Within r2SCAN meta-GGA, glassy Zr80N20 (remark: a learned potential made the glass) is found to have a vibrational specific heat (harmonic, T = 100 K) of 0.186 J/g·K, a vibrational specific heat (harmonic, T = 150 K) of 0.237 J/g·K, a vibrational specific heat (harmonic, T = 200 K) of 0.267 J/g·K, a vibrational specific heat (harmonic, T = 250 K) of 0.284 J/g·K, a vibrational specific heat (harmonic, T = 300 K) of 0.296 J/g·K and a vibrational specific heat (harmonic, T = 400 K) of 0.309 J/g·K.
Within r2SCAN+rVV10, glassy HfO2–Y2O3–Ta2O5 (71.8 mol% HfO2, 21.8 mol% Y2O3, 6.4 mol% Ta2O5) (remark: a learned potential made the glass) is found to have a vibrational specific heat (harmonic, T = 500 K) of 0.362 J/g·K and a vibrational specific heat (harmonic, T = 600 K) of 0.373 J/g·K.